DFT results

According to HSEsol, Al2Se3 (P21, no. 4) has a net magnetic moment μ of 0.00 μB per atom.
According to the learned potential PET-MAD, at its own relaxed structure and not DFT's, CsCdSb2 (I4/mmm, no. 139) has a V0 (MLIP-relaxed structure) of 37.11 Å3/atom, an E_f (MLIP energies, MLIP-relaxed geometries) of -0.337 eV per atom and a ΔE_MLIP vs. competing phases (all phases MLIP-relaxed) of 75 meV/atom.
At the r2SCAN level, LiMgCo4 (F-43m, no. 216) shows a net magnetic moment μ of 1.10 μB per atom.
At the r2SCAN level, KNaMoO4 (P1, no. 1) shows an elastic shear modulus of 15 GPa and a Young's modulus E of 39 GPa.